Computed values

crystal; space group; case; theory; remark; result
amorphous multicomponent oxide with In, Ga and Zn cations in a mole ratio of 2:3:1; -; "Ga atom (neighbours O at 1.86, 1.87 and 1.87 Å; H at 1.64 Å; nearest metal Ga at 3.01 Å; 1.64 Å from the defect) at interstitial H (charge -1; as H on metal; nearest metals Ga at 1.6 Å, In at 1.9 Å, Ga at 2.9 Å, In at 3.3 Å and Ga at 3.4 Å)"; HSE06 ΔSCF on r²SCAN geometries; "not checked against measurements; a learned potential made the glass; usually not the lowest form at this charge; includes a lasting rearrangement of the glass; without the cell's charged background, about 0.2 eV higher per unit of positive charge"; core-electron binding energy shift ΔCEBE of Ga 2p from the Ga mean in the defect-free film 0.07 eV
a shorted capacitor of tetragonal (P4mm) PbZr0.5Ti0.5O3 (001) between O-ended IrO2(101) electrodes; -; 11 cation planes thick, ending in PbO, ordered alloy, rutile IrO2 strained to fit the film, single domain; LDA on r²SCAN+rVV10 geometries; "not checked against measurements; the electrode is strained by up to 5.9%; an interface reacted"; out-of-plane electric field in the film (negative when opposite to the polarization) -2.0 MV/cm
NbP; I41md; free-standing 1.75 nm thick (112) film, 16 atomic layers, unlike faces with the top one Nb-terminated; PBEsol + non-self-consistent spin-orbit coupling on rescaled r²SCAN geometries; functionals differ widely on its moments; g(E_F), electronic density of states per atom at the Fermi level 0.279 states/(eV atom)
Si; Fd-3m; interstitial V at the 30° Shockley partial, Burgers vector 1/6⟨112⟩, line along ⟨110⟩, glide plane (111), core structure: glide set, with its core atoms paired along the line, one defect per 15.4 Å of line; DFT-r2SCAN; not checked against measurements; "core-site defect level (+2/+1) above bulk E_v 0.24 eV; core-site defect level (+1/0) above bulk E_v 0.53 eV; (+2/+1) transition level above the bulk valence band maximum for the defect in bulk material 0.21 eV; (+1/0) transition level above the bulk valence band maximum for the defect in bulk material 0.57 eV"